MoSi (P2_13, cubic) by DFT (PBEsol) -> VRH Poisson's ratio 0.270, longitudinal sound speed in the polycrystalline material 7.362 km/s, polycrystalline shear wave velocity 4.132 km/s, Debye temperature (elastic) 565.7 K
NpP (Pm-3m, cubic) by DFT (PBEsol) -> VRH Poisson's ratio 0.385, longitudinal sound speed in the polycrystalline material 3.612 km/s, polycrystalline shear wave velocity 1.563 km/s, Debye temperature (elastic) 199.7 K
Ba2HgMoO6 (Fm-3m, cubic) by vdW-DF3-opt1 -> VRH Poisson's ratio 0.376, longitudinal sound speed in the polycrystalline material 4.843 km/s, polycrystalline shear wave velocity 2.158 km/s, Debye temperature (elastic) 294.0 K
Mo4NiGaS8 (F-43m, cubic) by DFT (PBEsol) -> VRH Poisson's ratio 0.368, longitudinal sound speed in the polycrystalline material 5.986 km/s, polycrystalline shear wave velocity 2.731 km/s, Debye temperature (elastic) 357.2 K
KBaSb (F-43m, cubic) by DFT-LDA -> VRH Poisson's ratio 0.309, longitudinal sound speed in the polycrystalline material 3.093 km/s, polycrystalline shear wave velocity 1.625 km/s, Debye temperature (elastic) 154.3 K
double perovskite Ba2CdWO6 by DFT (r2SCAN) -> VRH Poisson's ratio 0.303, longitudinal sound speed in the polycrystalline material 5.361 km/s, polycrystalline shear wave velocity 2.849 km/s, Debye temperature (elastic) 386.8 K
Nb4Mn4Ni4Al3Ga (P-43m, cubic) by DFT (r2SCAN) -> VRH Poisson's ratio 0.341, longitudinal sound speed in the polycrystalline material 6.247 km/s, polycrystalline shear wave velocity 3.071 km/s, Debye temperature (elastic) 434.8 K
TiFe2Ge (Fm-3m, cubic), using the HfFe2Ge cell parameters by DFT (PBEsol) (remark: doubtful) -> VRH Poisson's ratio 0.225, longitudinal sound speed in the polycrystalline material 6.086 km/s, polycrystalline shear wave velocity 3.625 km/s, Debye temperature (elastic) 510.1 K